Simulation summary

Zn₂In₃ (P4/mbm) by r²SCAN → unit-cell parameter a 7.156 angstrom, unit-cell edge length c 4.261 angstrom, calculated density 7.233 g/cc, average nearest-neighbor distance ⟨dNN⟩ 2.751 angstrom, shortest interatomic distance d_min 2.517 angstrom
CsHSe (R3m), (112̄0) surface, 11.2 Å film by HSE06 → electron affinity (EA) 1.27 eV
Y₅Sc₃ (P4mm), neutral Sc vacancy (V(Sc)) (next to 4 Sc and 8 Y), 32-atom cell, Y-rich by r²SCAN → formation energy E_f 2.04 eV
zinc aluminate spinel, substitutional P on the Zn site (P(Zn)), 1 in 8 by DD-RSH-CAM → calculated max. energy gap near EF 4.471 eV, calculated HOMO-LUMO gap 4.471 eV, total magnetization of the cell 1 μ_B, maximum spin magnetic moment on a single atom 0.396 μ_B
Ti6NbMoCo4 (I4/mmm) by N12 → calculated energy gap 0.00 eV
Co4Ni (Immm), (001) surface, 18.3 Å film by PBEsol → average nearest-neighbor distance ⟨dNN⟩ 2.405 angstrom, vertical distance between the film's topmost and bottommost nuclei 16.91 angstrom, shortest interatomic distance d_min 2.351 angstrom
TaW₃S₇Te (P3m1), substitutional I on the S site (I(S)) (site 4 of 7), 1 in 28 by rVV10 → density of states within about 0.4 eV of the Fermi energy 0.316 states/eV per atom
VPt₈ (I4/mmm) by r²SCAN → density of states within about 0.4 eV of the Fermi energy 0.999 states/eV per atom